ζ′-Au<sub>5</sub>Sn by PET-MAD-S 1.6 (machine-learned potential) → formation energy from the elements 0.00 eV/atom [experiment: formation enthalpy -34.8 kJ/mol (ζ′, hcp)]
B1 cadmium(II) telluride by PBE → formation energy from the elements -0.28 eV/atom [experiment: CdTe (F-43m): formation enthalpy -92.5 kJ/mol (single crystal, 298 K)]